When Zr2PdPtSn2 (Pm) is calculated with r2SCAN, the nearest-neighbour Pd–Sn distance is 2.74 Å, the nearest-neighbour Pt–Sn distance is 2.75 Å, the nearest-neighbour Zr–Pd distance is 2.75 Å and the nearest-neighbour Zr–Pt distance is 2.75 Å.